DFT results

[HSE06] diamond cubic Si (Fd-3m), C_i–Al_Si complex, charge 0, spin 1/2, about C2v symmetry, nucleus: Si with 1 C at 1.82 Å and 3 Si at 2.33 to 2.46 Å, 1.82 Å from the atom with the most spin, mean of 2 alike: ∫(ρ↑ − ρ↓) dV over the atom's Voronoi cell = 0.011 electrons, local s-channel spin population (PAW-sphere projection) = -0.004 electrons, Np↑ − Np↓ in the atom's PAW sphere = -0.012 electrons, integrated d spin density inside the atomic PAW sphere = 0.013 electrons